PBEsol gives CoCu₄In (F4̄3m) (remark: not the ground state) a magnetic moment of 0.17 μB per atom.
PBEsol predicts that Cr₃Co₆In₂Ga (Immm) has a magnetic moment of 0.77 μB per atom.
HISS gives Sr2Au2CoO2S2 (I4/mmm) a magnetic moment of 0.33 μB per atom.
BLYP gives IrPdO₄ (Cmmm) (under biaxial strain of +2.25% in the (001) plane) a magnetic moment of 0.00 μB per atom.